DFT results

With r2SCAN+rVV10, we obtain for boron-doped Al0.67Sc0.33N, rocksalt phase, doping level 2.08% of cation sites (zero stress, one Al31Sc16BN48 special quasirandom structure (SQS)) (remark: this method missed its lab check) an energy difference from the wurtzite phase, E − E_wurtzite of 111.9 meV per formula unit. With hybrid DFT (HSE06), we obtain for interstitial O in a stack of amorphous ZrO2 between Pt(111) electrodes (3.7 Å inside the electrode from interface 1, 9.9×10¹³ per cm²) (remark: one site in one model; its own relaxation would lower it; run without spin; not checked against measurements) an E_f(E_F,electrode) relative to molecular O2 of 0.89 eV. With r2SCAN+rVV10//rev-vdW-DF2, we obtain for the loss of one H atom from adsorbed Rh(CH2CHCH2)3 to the Rh(111) surface, leaving Rh(CH2CHCH2)2(CH2CHCH)* and H*, at a NH precoverage of 3.8 per nm² (in-plane cell area 1.57 nm²) (remark: the same calculation in rev-vdW-DF2 missed its lab check on clean surfaces' barriers; the slab's lower magnetic state isn't used) an activation barrier relative to the adsorbed reactant of 0.82 eV. With rev-vdW-DF2//r2SCAN+rVV10, we obtain for the reaction Co(hfac)* + Hhfac(g) → Co(hfac)2* + H* (on O) at a top Co atom (originally bonded to 5 O) on clean CoO(100) surface (surface area of 1.42 nm² per cell) (remark: not checked against measurements; crowded by its periodic images; its electronic state is in doubt) a reaction energy of the ligand's uptake of -2.01 eV. With transition-state theory on r2SCAN+rVV10, we obtain for the reaction Ta(NMe2)5 → Ta(NMe2)4* + NMe2* (Ta(NMe2)5 = pentakis(dimethylamido)tantalum) at a full inhibitor layer of aniline (bound by aniline → C6H6N* + ½ H2; 2.0 per nm²) on clean W(110) (in-plane cell area 1.48 nm², pressure of the gas 10 Pa) (remark: not checked against measurements; a product has no bond to the surface, and might desorb; the product can fall back, so it assumes a further step that takes 1 s; with estimated vibrations) a log10 of the net rate per site in s⁻¹ at 150 °C, for this reaction in the absence of competing ones of -12.0, a log10 of the net rate per site in s⁻¹ at 250 °C, for this reaction in the absence of competing ones of -11.5 and a log10 of the net rate per site in s⁻¹ at 350 °C, for this reaction in the absence of competing ones of -12.4. Calculations on P42/nmc tetragonal ZrO2, Y on 6.25% of cation sites, compensating O vacancies on 1.56% of O sites (epitaxially strained to the (111) plane of the polar phase at +2% biaxial strain, in its own lowest-energy orientation, single Zr30Y2O63 SQS) with DFT (LDA) (remark: not checked against measurements) yield a smallest of the three pseudocubic lattice parameters of 5.080 Å, an intermediate axis length of the pseudocubic unit cell of 5.092 Å and a longest pseudocubic lattice parameter of 5.165 Å. With r2SCAN on r2SCAN+rVV10 geometries, we obtain for the reaction Si-H + HBr → Si-Br + H2 of one molecule with one Si-H bond in a-SiN:H with 20 at.% H (Si44N62H26 model) (at the bond giving the lowest saddle point located) (remark: barely checked against measurements; the glass is a bond-switching model; probably about 0.2 eV too low, to judge by coupled cluster on molecules; the molecule may have easier ways to react) an E_TS − E(lowest state of the molecule beside the bond) of 1.52 eV. With RPBE, we obtain for LiIrIn2 in Fm-3m (remark: not checked against measurements) an electron-phonon mass enhancement parameter λ of 0.420, a transport electron-phonon coupling constant λ_tr of 0.408 and an ω_ln (log-averaged phonon frequency) of 9.15 meV. With r2SCAN on r2SCAN+rVV10 geometries, we obtain for intact adsorbed GaMe3 on (101)-oriented α-cristobalite SiO2 with surface concentrations of 2.4 × 10¹⁴ OSi(CH3)3/cm² and 2.4 × 10¹⁴ OH/cm² (adsorbed at a surface density of 0.61 × 10¹⁴ per cm²) (remark: one of several forms of this termination) a ΔE_vac relative to the adsorbate-free surface of 0.23 eV. Calculations on a surface Zr atom (bonded to 6 O, and to O of the adsorbate; 1.8 Å below the adsorbate-free surface's top heavy atom; one of 2 alike) beside reacted HCOOH (split into CHO2 (on Zr) and H (on O)) on hydroxylated (-111) face of monoclinic-phase ZrO2 bearing 4.5 bridging OH groups per square nanometer (adsorbed at a surface density of 0.75 × 10¹⁴ per cm²) with HSE06 ΔSCF on r2SCAN+rVV10 geometries (remark: its lab check passed, but had no case like this; its calibration, in a metal, may not carry over; other products may be lower; less sure for a transition metal in a compound) yield a binding energy E_b of the zirconium 3d5/2 level with respect to the vacuum level of the surface without adsorbates (calibrated to one measured line) of 186.27 eV. Calculations on a Zn atom (bonded to 4 O; to 5 O without the defect; 3.84 Å from the defect) at an O vacancy (charge +2; the missing O was bonded to 2 In and 1 Zn; nearest metals In at 2.0 Å, In at 2.1 Å, Zn at 2.3 Å, Ga at 3.1 Å and Zn at 3.2 Å) in amorphous InGaZnO4 of low density (5.24 g/cm³) with DFT (r2SCAN) (remark: not checked against measurements; a learned potential made the glass; includes a lasting rearrangement of the glass; without the cell's charged background, about 0.2 eV higher per unit of positive charge; with the core hole its sign may differ) yield an initial-state zinc 1s core-electron binding energy minus its mean value in the film without defects of 0.30 eV and an initial-state chemical shift of the Zn 1s XPS binding energy from the same atom's defect-free value of 0.17 eV. Calculations on H adsorbed on free-standing single-layer 2H-WSe2 with r2SCAN+rVV10 (remark: the same atoms are lower as another defect; such values missed their lab check) yield an ε(+/0) − E_v of 0.72 eV, an E_c − ε(+/0) of 0.98 eV, a vacuum-aligned ε(+1/0) of -4.62 eV, an ε(0/-) − E_v of 1.51 eV, an E_c − ε(0/-) of 0.19 eV and a vacuum-aligned ε(0/-1) of -3.83 eV. With ωB97M-V//PBE0-D3(BJ), we obtain for the gas-phase reaction TiF(OMe)3 → TiF(OMe)2 + OMe (remark: not checked against measurements; unsure, as CCSD(T) disagrees) a bond-breaking enthalpy at 298 K of 376.4 kJ mol⁻¹, a ΔG_r at 298 K and 1 bar of 321 kJ mol⁻¹, a ΔG_r at 500 K and 1 bar of 280 kJ mol⁻¹ and a ΔG_r at 700 K and 1 bar of 239 kJ mol⁻¹. With hybrid DFT (HSE06), we obtain for a complex of a substitutional Ge dopant and a substitutional Zn dopant (Ge_Si–Zn_Si) in diamond cubic Si (charge -1, spin 1/2, about Cs symmetry, nucleus: Si with 4 Si at 2.35 to 2.36 Å, 3.81 Å from the atom with the most spin) (remark: sensitive to the k-mesh; the isotropic part lacks core polarization) an isotropic hyperfine interaction with the ²⁹Si nucleus of -16.1 MHz and an axial component b of the ²⁹Si hyperfine tensor (A∥ = a + 2b) of -4.58 MHz. With DFT (r2SCAN), we obtain for P-site-doped InP (F-43m) with 6.1×10²⁰ Si atoms per cm³ (3.12% of that sublattice) (neutral dopants in a periodic supercell, lattice constants fixed at the undoped r2SCAN+rVV10 values, without SOC) (remark: the same calculation in HSE06 missed its lab check) a computed ΔE_g (undoped host, same hole density, jellium background) of 0.012 eV, an increase in the absorption threshold energy on adding the same number of holes to the undoped host in jellium of 0.336 eV, an optical effective mass m*_opt of the dopant-free host with as many holes and a uniform neutralizing background of 0.515 mₑ and an unscreened plasma energy of the pristine host with as many holes and a uniform compensating background charge of 1.28 eV. Calculations on AlMe2Cl adsorbed on bare β-Ga2O3(010) (coverage 0.73 per nm², intact) with HSE06-D3//r2SCAN+rVV10 (remark: not checked against measurements; the surface is metastable, as it has a lower form; at best metastable, as a reacted form is lower in r2SCAN+rVV10) yield an E_ads (vs. ½ [AlMe2Cl]2) of -2.47 eV. With RPBE + transition-state theory with r2SCAN vibrations, we obtain for Al2Cu in I4/mcm (at stoichiometry) (remark: the same calculation in r2SCAN missed its lab check on diffusion in compounds; a lower path may exist) a diffusion activation energy Q of Al in the c direction at 300 °C (net atomic transport, not tracer) of 1.71 eV, a log10 of the mass-transport (non-tracer) diffusion coefficient of Al along the c axis in cm²/s at 100 °C of -24.3, a log10 of the mass-transport (non-tracer) diffusion coefficient of Al along the c axis in cm²/s at 300 °C of -16.3 and a log10 of the mass-transport (non-tracer) diffusion coefficient of Al along the c axis in cm²/s at 400 °C of -14.1. With optB88-vdW//rev-vdW-DF2, we obtain for Zn(C2H5)2 adsorbed on Mo(110) (remark: the same calculation in rev-vdW-DF2 missed its lab check; some starts fell apart, so it may be short-lived) an adsorption energy, with more negative values meaning stronger binding of -1.71 eV and a formation energy w.r.t. Zn(s) + CH4(g) + H2(g) of 2.00 eV. With DFT (r2SCAN), we obtain for an O atom (bonded to 1 In and 2 Zn; 3.49 Å from the defect) at interstitial H (charge -1; as a hydroxyl; nearest metals Zn at 2.5 Å, Zn at 2.6 Å, Zn at 2.7 Å, In at 2.8 Å and Zn at 3.0 Å) in amorphous indium-zinc oxide (1:1 In:Zn) (remark: not checked against measurements; a learned potential made the glass; it may ionize in a larger cell; metals trap two of the electrons, and in HSE06 such forms are almost never as stable as charge +1; includes a lasting rearrangement of the glass; without the cell's charged background, about 0.2 eV higher per unit of positive charge; with the core hole its sign may differ) an initial-state oxygen 1s core-electron binding energy minus its mean value in the film without defects of -0.54 eV and an initial-state chemical shift of the O 1s XPS binding energy from the same atom's defect-free value of -0.39 eV. Calculations on the gas-phase reaction Si(NHEt)(NMe2)3 → SiH(NMe2)3 + HN=CHMe with ωB97M(2)//PBE0-D3(BJ) (remark: not checked against measurements) yield a ΔrH(298 K) of 157.6 kJ mol⁻¹. With LAK on r2SCAN geometries, we obtain for a Ga atom (bonded to 5 O; 3.84 Å from the defect) at an O vacancy holding two H (charge 0; as two H on metals; the missing O was bonded to 3 Ga; nearest metals Ga at 1.6 Å, Ga at 2.2 Å, Ga at 3.1 Å, Zn at 3.2 Å and Ga at 3.3 Å) in amorphous Ga-Zn oxide (Ga:Zn = 2:1) (remark: such values missed their lab check; a learned potential made the glass) a ⁷¹Ga C_Q of 17.4 MHz. With RPBE//r2SCAN+rVV10, we obtain for the reaction HF(g) → F(surface) + 1/2 H2(g) on initially bare Si0.5Ge0.5(100), with buckled dimers (p(2×2)), after adsorbing 6.5 F per nm² (1.23 nm² cell) (remark: r2SCAN+rVV10 missed its lab check on metals; a rebuilt layer, which a real surface needn't reach; one random arrangement of the alloy) an average reaction energy from zero to this coverage of -1.33 eV. Calculations on one Ni atom on a freestanding ML h-BN membrane with a single B-site vacancy (V_B) with r2SCAN+rVV10 (remark: not checked against measurements; leaving the opening costs more) yield a barrier to cross the sheet from its landing position of 0.83 eV. Calculations on polar orthorhombic (Pca21) Hf0.5Zr0.5O2 with Ga on 3.12% of the cation sites and Ta on 3.12% of the cation sites (stress-free, one quasi-random Hf15Zr15GaTaO64 cell, single domain, axis 1 the long one and 3 along the polarization as counted from fluorite) with DFT-PBEsol (remark: not checked against measurements) yield a piezoelectric tensor component e33 of -1.53 C/m², a piezoelectric tensor component e31 of -1.90 C/m², a piezoelectric tensor component e32 of -1.69 C/m², a piezoelectric tensor component e15 of -0.30 C/m² and a piezoelectric tensor component e24 of 0.75 C/m². Calculations on the electron-impact fragmentation of C2HF5 gas into the cation C2F5⁺ and the atomic anion H⁻ (parent molecule: pentafluoroethane) with PBE0-D3(BJ)//ωB97X-D3(BJ) (remark: not checked against measurements) yield a thermochemical threshold E_th(0 K) of 12.88 eV. With DFT (r2SCAN), we obtain for a Zn atom (bonded to 5 O; 2.67 Å from the defect) at interstitial H (charge -1; as H on metal; nearest metals Zn at 1.7 Å, Zn at 1.7 Å, Zn at 2.5 Å, Zn at 2.7 Å and Zn at 2.8 Å) in amorphous indium-zinc oxide (1:3 In:Zn) (remark: such values missed their lab check; a learned potential made the glass; usually not the lowest form at this charge) a nuclear quadrupole coupling constant C_Q of ⁶⁷Zn of -12.5 MHz and an asymmetry parameter η of the electric field gradient tensor of 0.63. Calculations on the gas-phase reaction Si(CH3)3(N(CH3)2) + Si(OCH3)(OSiH3)3 → Si(CH3)3(OCH3) + Si(OSiH3)3(N(CH3)2) (second reactant: a molecular model of a methoxy group; surface modeled: silica) with transition-state theory with Eckart tunneling on PW6B95-D3(BJ)//ωB97X-D3(BJ) (remark: not checked against measurements; part of the path wasn't followed, so the barrier may be higher) yield a log10 of the high-pressure-limit rate constant (cm³ molecule⁻¹ s⁻¹) at 100 °C of -28.8, a log10 of the high-pressure-limit rate constant (cm³ molecule⁻¹ s⁻¹) at 200 °C of -26.8, a log10 of the high-pressure-limit rate constant (cm³ molecule⁻¹ s⁻¹) at 300 °C of -25.5 and a log10 of the high-pressure-limit rate constant (cm³ molecule⁻¹ s⁻¹) at 400 °C of -24.5. Calculations on the reaction P=O + HF → P(F)-OH of one molecule with one P=O bond in phosphosilicate glass (PSG) with P:Si = 1:8 (Si32P4O74 model) (min. found across such bonds) with r2SCAN+rVV10 (remark: barely checked against measurements; the glass is a bond-switching model; probably about 0.2 eV too low, to judge by coupled cluster on molecules) yield an energy of the transition state with respect to the separated reactants (free molecule and glass) of -0.05 eV. Calculations on an O atom (bonded to 4 In; 2.94 Å from the defect) (the higher in coupling of 2 such) at interstitial H (charge +1; as a hydroxyl; nearest metals In at 2.5 Å, In at 2.6 Å, In at 2.8 Å, Ga at 3.1 Å and In at 3.1 Å) in amorphous 4:1:1 indium-gallium-zinc oxide with LAK on r2SCAN geometries (remark: such values missed their lab check; a learned potential made the glass; the sign means little, as η is near 1) yield a ¹⁷O QCC (C_Q) of 2.54 MHz. With optB88-vdW//rev-vdW-DF2, we obtain for CH3CHC/Ru(10-11) (remark: the same calculation in rev-vdW-DF2 missed its lab check) a formation energy w.r.t. CH4(g) + H2(g) of 1.70 eV. Calculations on the selenium–tellurium neutral-atom pair in isolation (lowest-lying state found, measured from the free-atom dissociation limit) with scalar-relativistic r2SCAN (remark: not checked against measurements) yield an energy relative to the separated atoms at R = 1.3 Å of 59.14 eV, an energy relative to the separated atoms at R = 1.4 Å of 38.73 eV, an energy relative to the separated atoms at R = 1.5 Å of 24.58 eV, an energy relative to the separated atoms at R = 1.6 Å of 14.78 eV, an energy relative to the separated atoms at R = 1.8 Å of 3.506 eV and an energy relative to the separated atoms at R = 2 Å of -1.407 eV. With scalar-relativistic r2SCAN, we obtain for the nickel–hafnium neutral-atom pair in isolation (lowest electronic state identified) an energy of the next electron configuration found above the lowest at 1.3 Å separation of 0.15 eV, an energy of the next electron configuration found above the lowest at 1.4 Å separation of 0.02 eV, an energy of the next electron configuration found above the lowest at 1.5 Å separation of 0.12 eV, an energy of the next electron configuration found above the lowest at 1.6 Å separation of 0.15 eV, an energy of the next electron configuration found above the lowest at 1.8 Å separation of 0.05 eV and an energy of the next electron configuration found above the lowest at 2 Å separation of 0.02 eV.